First-principles data

- W3MoSe2Te6 (P-6m2, no. 187), V_Te^{×} (site 1 of 3), 36-atom cell: r²SCAN theoretical widest gap near the Fermi level 0.485 eV, theoretical gap between filled and empty levels 0.485 eV
- Y2HoCs3Se6 (C2/m): r²SCAN (remark: doubtful) electron effective mass 9.05 electron masses
- In7GaSb8 (Pmm2, no. 25), V_Sb^{×} (site 2 of 6), 32-atom cell, from the pure elements: mBEEF (remark: doubtful: it includes the strain energy of another functional's geometry) formation energy 2.48 eV
- GaAl4As2Sb3 (Cm), (010) surface, 8.4 Å film: PBEsol theoretical band gap 0.78 eV
- Ti4MnCo5 (P4/mmm, no. 123): PBEsol lattice constant a 2.935 Å, lattice constant c 14.44 Å, density 7.225 g/cm³, mean distance to the nearest neighbour 2.521 Å, shortest distance between two atoms 2.496 Å
- LaPtSi2 (Cmcm, no. 63), V_Si^{×} (3-fold site), 32-atom cell: PBEsol density of states within about 0.4 eV of the Fermi level 0.392 states/eV per atom
- (010) LaCu2F6 surface (C2/m, no. 12), 4.1 Å film: HSE06 (remark: doubtful: it includes the strain energy of another functional's geometry) surface energy 0.30 J/m²
- (100) Sc2CoAl4Ge2 surface (I4/mmm, no. 139), 6.0 Å film: PET-OMat-S (machine-learned potential) surface energy 1.31 J/m²
- TiAgZn6 (P4/mmm, no. 123), Sc_Ti, 1 in 4: HSE06 substitution energy -0.44 eV
- (110) Ti3MoSi4 surface (Cmc21, no. 36), 11.7 Å film: BLYP density of states within about 0.2 eV of the Fermi level 0.700 states/eV per atom
- In2Te (Cmcm, no. 63): MACE-MPA-0 (machine-learned potential) formation energy -0.22 eV per atom; vs lab value: In2Te (phase not stated): formation enthalpy = -19 kcal/mol (298 K)
- Ca3Cu2O4Br2 (I4/mmm, no. 139), Ca_i^{×}, 33-atom cell, from the pure elements: r²SCAN+D3(BJ) formation energy -0.26 eV
- FeCoPt (I4mm), (110) surface, 7.6 Å film: HSEsol work function 4.71 eV
- Cr4Hf2Ge5 (Ibam, no. 72), V_Hf^{×}, 44-atom cell: r²SCAN (remark: doubtful) density of states within about 0.4 eV of the Fermi level 0.609 states/eV per atom, spin polarisation near the Fermi level 15.59 %, net spin moment of the cell 18.15 μB, largest spin moment on one atom 2.576 μB
- NbTeBr3 (P2/c, no. 13), As_Te, 1 in 8: mBEEF theoretical widest gap near the Fermi level 0.463 eV, theoretical gap between filled and empty levels 0.463 eV
- Sc2AgZn (P4/mmm, no. 123): HSEsol density of states within about 0.4 eV of the Fermi level 0.526 states/eV per atom